DFT results

## chalcopyrite MgSiN2, (1 1 0)-oriented surface, 8.2 Å film
HSE06@PBE results
electron affinity χ: 2.48 eV